compound	space group	theory	remark	E_form [eV per atom]
As₂Te₅	C2/m	mBEEF	doubtful: it includes the strain energy of another functional's geometry	0.04
GaLiSiSe₄	I4̄	r²SCAN+D3(BJ)	doubtful: it includes the strain energy of another functional's geometry	-0.82
AuRb₂Br	P4/mmm	HSE06 hybrid DFT	-	-1.04
MgLiBO₃	P1̄	r2SCAN meta-GGA	-	-2.71
MgCa₂Sr₂Ba	I4̄m2	r²SCAN+SOC	-	0.00
V₄W₂ZrHfGe₄	I4mm	vdW-DF2	doubtful: it includes the strain energy of another functional's geometry	-0.03
Cu₂BeI₄	I4̄2m	DFT-LDA	-	-0.61
GaInZn₃O₆	R3m	r2SCAN meta-GGA	-	-1.79
VNb₃O₁₀	Pm	rVV10	-	-2.68
CoIrW₂	I4/mmm	TPSS	doubtful: it includes the strain energy of another functional's geometry	-0.10
SnSi5	Imm2	r2SCAN meta-GGA	-	0.08
NiPtMo₂	Pmmm	r2SCAN meta-GGA	-	-0.14
Be2CdZn2Te5	I-4m2	r²SCAN+D4	-	-0.48
K2AgAs	Cmcm	HSE06 hybrid DFT	-	-0.45
GaIn6Sb2As5	R3m	PET-OMat-S (machine-learned potential)	-	-0.17
Lu₄S₄TeSe	C2/m	DFT-LDA	doubtful: it includes the strain energy of another functional's geometry	-1.92
VHfN₂	I4₁/amd	r2SCAN meta-GGA	not the ground state	-1.58
CoIrSi4	R-3m	GGA-PBEsol	-	-0.55
SnGeSi₂O₈	Immm	WC	-	-2.09
Al₆AgCuNi₄	C2/m	r2SCAN meta-GGA	-	-0.46
Al₂Ga₃InAs₆	Pmm2	PET-OMAD-S+D3(BJ) (machine-learned potential)	-	-0.26
GaAlSe₃	Cc	GGA-PBEsol	-	-0.67
CdAl4Sb4S	R3m	WC	-	-0.28
La2IBr5	Cm	r²SCAN+D3(BJ)	-	-2.43